{"compound": "elementary step CH3C(O)CHC(CH2)O* + O* → CH2C(O)CHC(CH2)O* + OH* on Ru(10-15)", "method": "rev-vdW-DF2", "C-H bond length in the transition state (breaking bond) [Å]": 1.49, "H-O separation at the saddle point for the nascent bond [Å]": 1.25, "absolute value of the transition-state imaginary frequency, frozen slab [cm⁻¹]": 1636, "net Bader charge on the adsorbate in the activated complex [e]": -1.73, "ZPE(TS) − ZPE(reactant state) [eV]": -0.15}